Simulation summary

Calculations on monoclinic (P21/c) ZrO2 with Al on 6.25% of the cation sites and compensating vacancies on 1.56% of the O sites, with the dopants filling adjacent cation planes in turn, normal to the polar phase's c axis (stress-free, Zr30Al2O63 cell) with DFT-LDA yield a one third of the trace of the static dielectric tensor at fixed strain of 20.0, a lowest principal static dielectric constant at constant strain of 16.7, an intermediate principal low-frequency dielectric constant at constant strain, ionic plus electronic of 20.9 and a greatest principal value of the static relative permittivity tensor at zero strain change of 22.3.
Calculations on tetragonal (P42/nmc) ZrO2 with Ge on 6.25% of the cation sites and Ce on 6.25% of the cation sites (stress-free, one quasi-random Zr28Ge2Ce2O64 cell) with r2SCAN+rVV10 (remark: not checked against measurements) yield a BH of 224 GPa and a Hill-averaged shear modulus of 67 GPa.
With r2SCAN+rVV10, we obtain for the reaction WF4* → WF3* + F* (further dissociation; following WF6 → WF5* + F* and then WF5* → WF4* + F*; the grafted W is bonded to four W of the surface) on bare W(110) (1.13 nm² cell) (remark: not checked against measurements) a reaction energy (ΔE_rxn) of -0.19 eV and a ΔEr to the product at the lowest-energy site found of -0.31 eV.
Calculations on Ti on Zn's site in zinc-blende ZnSe [F-43m] (net spin 0 μB at charge +2 and 1 μB at charge +1) with HSE06 hybrid DFT yield a mass-weighted displacement ΔQ between charge states +2 and +1 of 2.35 amu^½ Å and a maximum ionic displacement between the +2 and +1 charge states of 0.09 Å.
With r2SCAN meta-GGA, we obtain for an O atom (bonded to 2 In and 2 Zn; 2.55 Å from the defect) at interstitial H (charge +1; as a hydroxyl; nearest metals Zn at 2.3 Å, Zn at 2.4 Å, Zn at 2.5 Å, Zn at 2.6 Å and In at 2.8 Å) in amorphous oxide with a metal composition of In:Ga:Zn = 1:3:6 (remark: not checked against measurements; a learned potential made the glass; includes a lasting rearrangement of the glass; without the cell's charged background, about 0.2 eV higher per unit of positive charge; with the core hole its sign may differ) an O 1s XPS binding energy shift (initial-state approximation) referenced to the mean of all O sites in the defect-free film of -0.32 eV and an initial-state O 1s core-level shift (CLS) from the same atom's binding energy in the pristine structure of 0.21 eV.
Calculations on the gas-phase formation of SiHF₂N(CH₃)₂ and H₂ from SiH₂FN(CH₃)₂ and HF by protonolysis with ωB97M-V//ωB97X-D3(BJ) yield a ratio of the Eckart tunneling-corrected to the uncorrected rate constant for the highest TS at 100 °C of 1.9, a ratio of the Eckart tunneling-corrected to the uncorrected rate constant for the highest TS at 200 °C of 1.5, a ratio of the Eckart tunneling-corrected to the uncorrected rate constant for the highest TS at 300 °C of 1.3 and a ratio of the Eckart tunneling-corrected to the uncorrected rate constant for the highest TS at 400 °C of 1.2.
Calculations on interstitial silicon diffusion in cubic zinc sulfide (path: the lowest for long-range travel, charge 0) with HSE06 hybrid DFT (remark: a rival form or path lies close; not checked against measurements) yield a volume of migration, defined as +∂Em/∂p of -2.4 Å3, a minimum ∂Em/∂ε_biax over orientations, (001) plane, tensile strain positive of -1 meV/%, a strain derivative of the migration barrier for biaxial strain in the (001) plane (tensile positive), maximum over orientations of 30 meV/%, a min. dE_m/dε over orientations (uniaxial stress ∥ [110], tensile ε > 0) of -32 meV/% and an upper limit over orientations of the slope of hopping barrier versus tensile strain, uniaxial loading along [110] of 62 meV/%.
Calculations on the first transition state of Si-O bond breaking in the aqueous etching of SiO₂ by HF (modeled with the Si(OH)₂F-OSi(OH)₃ cluster) (6 further explicit waters, etchant at 1 mol/L, associative path; at this point: Si-F forms) with ωB97M-V/SMD//B3LYP-D4 yield a Si–O(leaving group) Wiberg bond index of 0.70, an IAO partial charge of the central Si of 1.97 e, a partial charge on the leaving oxygen from intrinsic atomic orbital analysis of -1.02 e and a Si-F Wiberg bond order (forming bond) of 0.20.
Calculations on the Ge(Al)-Nᵢ complex in aluminum nitride (AlN) (charge +1, spin 1/2, about Cs symmetry, nucleus: Ge with 4 N at 1.83 to 1.86 Å, part of the defect, 1.83 Å from the atom with the most spin) with r2SCAN on HSE06 geometries yield a ⁷³Ge NQCC (eQV_zz/h) of -19.7 MHz and a Voronoi spin population of the atom of -0.006 electrons.
With ωB97X-D3(BJ), we obtain for the gas-phase ligand-exchange TS for NiCl₂ + SiH₂Cl₂ → NiHCl + SiHCl₃ (step 2 of 2 along the triplet reaction coordinate) an imaginary frequency magnitude of 206 cm⁻¹, a nickel–silicon interatomic distance for the additional bond joining the reactants of 2.74 Å, a Mayer bond order of the extra nickel–silicon bond connecting the two reactant fragments of 0.17, a nickel–chlorine interatomic distance for the additional bond joining the reactants of 2.50 Å, a Mayer bond order of the extra nickel–chlorine bond connecting the two reactant fragments of 0.29 and a net charge of the first reactant fragment from Hirshfeld population analysis of -0.10 e.
Calculations on the reaction cyclo[CCCHCHCHCH]* → CCHCHCHCHC* on Si/Ti-terminated C54-TiSi2(131) (axes a < b < c) with optB88-vdW//rev-vdW-DF2 (remark: the same calculation in rev-vdW-DF2 missed its lab check; a much lower path may exist) yield an activation energy (Ea) relative to the adsorbed reactant state of 1.61 eV.
With r2SCAN+rVV10, we obtain for the reaction Ta-O + HBr → Ta-Br + H-O of one molecule with one Ta-O bond in Ta₂O₅ with an amorphous structure (product side, one reacting bond of 2.01 Å picked for a low-energy TS, attacked Ta centre bearing 5 O, departing O bearing 3 Ta at 100° and 141° to the reacting bond) (remark: a learned potential made the glass; the attacked bond doesn't fully break) a Bader charge on the attacked Ta atom of 2.87 e, a leaving O Bader charge of -1.33 e, a Bader charge of the bromine from the molecule of -0.52 e and a net Bader charge on the transferring H of 0.62 e.